We ran r2SCAN + SOC on LaRh3Ga2 (No. 191) (r2SCAN structure) and found that its product ρλ of resistivity and mean free path (constant mean free path, along a) is 24.1 ×10⁻¹⁶ Ω m², its product ρλ of resistivity and mean free path (constant mean free path, along c) is 5.66 ×10⁻¹⁶ Ω m² and its product ρλ of resistivity and mean free path (constant mean free path, from the conductivity's mean over directions) is 11.6 ×10⁻¹⁶ Ω m².
When LuNi2Si2 (No. 139) (r2SCAN structure) is calculated with PBEsol, the product ρλ of resistivity and mean free path (constant mean free path, along a) is 11.4 ×10⁻¹⁶ Ω m², the product ρλ of resistivity and mean free path (constant mean free path, along c) is 7.37 ×10⁻¹⁶ Ω m² and the product ρλ of resistivity and mean free path (constant mean free path, from the conductivity's mean over directions) is 9.66 ×10⁻¹⁶ Ω m².
When PdAl2 (Fm-3m) is calculated with RPBE (remark: not checked against measurements), the product ρλ of resistivity and mean free path (constant mean free path) is 8.04 ×10⁻¹⁶ Ω m².
When CaNi2P2 (I4/mmm) is calculated with r2SCAN + SOC (remark: not checked against measurements), the product ρλ of resistivity and mean free path (constant mean free path, along a) is 13.8 ×10⁻¹⁶ Ω m², the product ρλ of resistivity and mean free path (constant mean free path, along c) is 10.1 ×10⁻¹⁶ Ω m² and the product ρλ of resistivity and mean free path (constant mean free path, averaged over directions) is 12.3 ×10⁻¹⁶ Ω m².